When the Ta-P pair (Ta on Cu's site and P on Cu's site) in Cu in Fm-3m, cubic (108-site cell, d_pair = 2.52 Å, site-to-site distance 2.53 Å, 4 host neighbors in common) is calculated with r2SCAN meta-GGA, the nearest P–Cu separation is 2.41 angstrom and the displacement of P from the ideal lattice site is 0.11 angstrom.